Computed values

At the PBE0 level, silicon on the hafnium site complexed with a vacant oxygen site in polar orthorhombic HfO₂ in Pca2₁ shows an association energy for Si_Hf[2-] + Va_O[2-] ⇌ (Si_Hf–Va_O)[4-] (energy cost of separating the pair) of 1.34 eV.
According to HSE06, lanthanum on the zirconium site complexed with niobium on the zirconium site in monoclinic O₂Zr in P2₁/c has an association energy for Fermi energy at mid-gap (energy cost of separating the pair) of 0.32 eV, an association energy for Fermi energy at the conduction band edge (energy cost of separating the pair) of -0.07 eV and an association energy for neutral pair from neutral constituents (energy cost of separating the pair) of 3.38 eV.